Simulation summary

ordered ZrCuGe$_{0.5}$Si$_{0.5}$P (No. 115), neutral Zr self-interstitial (Zr$_{\mathrm{i}}$), 32-atom cell, from the pure elements
functional: r2SCAN+SOC
remark: doubtful: it includes the strain energy of another functional's geometry
defect formation enthalpy ΔH$_{f}$: 4.98 eV

CaSnN2 (I-42d), O substituting for N, 1 in 16
functional: LDA
substitution energy: -1.66 eV

Sc$_{4}$NS (No. 12), (010) surface, 5.0 Å film
functional: r²SCAN
E$_{vac}$ − E$_{F}$: 3.06 eV

BaCaZnNSb (No. 11)
functional: r²SCAN
calculated bandgap: 0.60 eV

LaBiTe (No. 62), (100) surface, 12.0 Å film
functional: r2SCAN+SOC
surface energy σ: 0.93 J m⁻²

W3PN2 (P-62c)
functional: r²SCAN
density: 14.33 g/cc
avg. NN distance r$_{NN}$: 2.261 Å
a-axis lattice constant: 5.215 Å
cell length c: 6.008 Å
average bond length from N to its 6 closest atoms: 2.280 Å
average bond length from P to its 6 closest atoms: 2.336 Å

MgRuNiGa (F-43m), neutral Ni-on-Mg antisite, 32-atom cell, from the pure elements
functional: PBEsol
remark: doubtful
defect formation enthalpy ΔH$_{f}$: 0.31 eV

Pt$_{7}$Pd$_{2}$ (No. 162), (0001) surface, 6.8 Å film
functional: MS-PBEl
calculated bandgap: 0.00 eV

ordered GaTe$_{0.5}$Se$_{0.5}$ (No. 186), 2D form, 3 layers
functional: PET-MAD-S 1.6+D3(BJ) (machine-learned potential)
cleavage energy E$_{cl}$: 0.31 J m⁻²

Ra$_{2}$VNbO$_{6}$ (No. 225)
functional: PBEsol
remark: not the ground state
density of states within about 0.4 eV of the Fermi energy: 0.327 states/eV per atom
spin polarisation of the electronic states near the Fermi level: 65.11 %
largest local spin magnetic moment μ$_{spin}$: 1.350 μ_B

ZrRu$_{2}$Sn (No. 123), neutral Zr-on-Ru antisite defect (ZrRu), 32-atom cell, from the pure elements
functional: HSE06
remark: doubtful: it includes the strain energy of another functional's geometry
defect formation enthalpy ΔH$_{f}$: 2.69 eV

Ga$_{2}$AlP$_{3}$ (No. 9)
functional: HSE06
calculated bandgap: 2.29 eV

pyrite-type PbO$_{2}$, Pt-for-Pb substitution (PtPb), 1 in 8
functional: r²SCAN
a-axis lattice constant: 5.315 Å
average nearest-neighbor distance at the 6-coordinate dopant site: 2.029 Å
relative variation of the volume per atom: -2.870 %

rhodium nickel indium boride Rh2NiInB (P4/mmm)
functional: PET-OMat-S (machine-learned potential)
atomic volume: 13.5 Å3/atom

TiCo6Si6 (P6/mmm), (10-11) surface, 3.6 Å film
functional: r²SCAN
E$_{vac}$ − E$_{F}$: 4.71 eV

Bi3AsTe3 (P21/m), (010) surface, 6.5 Å film
functional: r²SCAN
remark: doubtful: it includes the strain energy of another functional's geometry
surface energy σ: 0.36 J m⁻²

Fe$_{2}$Co$_{2}$Ge, thin film exposing the (0001) face, about 12 Å thick (on the ordered crystal's own axes)
functional: PBEsol+DMFT
largest screened d-shell local moment in the paramagnetic phase: 2.648 μ_B
largest instantaneous d-shell magnetic moment: 2.797 μ_B

ordered W$_{0.25}$Mo$_{0.75}$Se$_{1.75}$Te$_{0.25}$ (No. 6), neutral W-on-Mo antisite defect (WMo) (next to 6 Se), 24-atom cell, from the pure elements
functional: MACE-MPA-0 (machine-learned potential)
remark: doubtful: it includes the strain energy of another functional's geometry
defect formation enthalpy ΔH$_{f}$: 0.34 eV

ordered Zr$_{0.25}$Ti$_{0.75}$Se$_{2}$ (No. 166), 2D form, 1 layer
functional: rVV10
E$_{vac}$ − E$_{F}$: 5.45 eV

ordered Cs$_{0.5}$Rb$_{0.5}$YSe$_{2}$ (No. 187), (11-20) surface, 8.4 Å film
functional: PBEsol
conduction band minimum below the vacuum level: 2.29 eV

Mg$_{6}$MnGa$_{2}$ (No. 189), (10-10) surface, 13.9 Å film
functional: r²SCAN
remark: not the ground state
avg. NN distance r$_{NN}$: 2.874 Å
slab thickness between the outermost nuclei: 12.07 Å
shortest interatomic distance d$_{min}$: 2.828 Å

Ir$_{2}$Pd$_{2}$CoNi$_{3}$Si$_{4}$ (No. 42)
functional: r²SCAN
ΔH$_{f}$: -0.55 eV atom⁻¹

Cs2RbKCd4P4 (C2/m)
functional: PET-OMat-S (machine-learned potential)
polycrystalline transverse sound velocity: 2.047 km/s
Debye temperature from elastic constants: 212.8 K

WMn$_{4}$Ru (No. 216), Hf-for-W substitution (HfW), 1 in 4
functional: PBEsol
substitution energy: -0.33 eV

L12 Fe$_{3}$Ge, Bi-for-Ge substitution (BiGe), 1 in 8
functional: PBEsol
a-axis lattice constant: 3.612 Å
average nearest-neighbor distance at the 12-coordinate dopant site: 2.643 Å
relative variation of the volume per atom: 2.456 %

Cd$_{5}$HgTe$_{6}$ (No. 157)
functional: CAM-B3LYP
remark: doubtful: it includes the strain energy of another functional's geometry
mixing energy relative to HgTe and CdTe in the P63mc structure: 0.888 meV/atom

Y$_{3}$PSe$_{2}$ (No. 164)
functional: PET-OMat-S (machine-learned potential)
atomic volume: 23.6 Å3/atom

Si$_{11}$C$_{3}$ (No. 8)
functional: HISS+SOC
density of states within about 0.4 eV of the Fermi energy: 0.036 states/eV per atom

PdPtNi$_{2}$Si$_{4}$ (No. 6)
functional: WC
remark: doubtful: it includes the strain energy of another functional's geometry
mixing energy relative to PtNiSi$_{2}$ and PdNiSi$_{2}$ in the P21/m structure: 0.515 meV/atom

V$_{3}$Co$_{5}$ (No. 65)
functional: PBEsol+DMFT
largest screened d-shell local moment in the paramagnetic phase: 0.434 μ_B
largest instantaneous d-shell magnetic moment: 1.879 μ_B

SrPdF6 (R-3m), (11-20) surface, 3.6 Å film
functional: TASK
conduction band minimum below the vacuum level: 5.81 eV

SrPbZr$_{2}$Se$_{6}$ (No. 31)
functional: sX-LDA
remark: doubtful: it includes the strain energy of another functional's geometry
mixing energy relative to SrZrSe$_{3}$ and PbZrSe$_{3}$ in the Pnma structure: 11.71 meV/atom